DFT results

step in which adsorbed HfNF3 and adsorbed H react to give adsorbed HfNF2 and adsorbed HF on Hf/N-terminated HfN(100) / rev-vdW-DF2 (remark: a much lower path may exist; the saddle is mainly another motion than the bond's breaking; a reactant or product has no intact minimum) / Hf-F bond length in the transition state (breaking bond) 3.09 angstrom / TS F···H distance (bond formation) 0.97 angstrom / transition-state imaginary-mode wavenumber with immobile slab atoms, sign dropped 215 cm-1 / net Bader charge of the adsorbate at the transition state -1.19 e / ΔZPE‡ (forward) 0.07 eV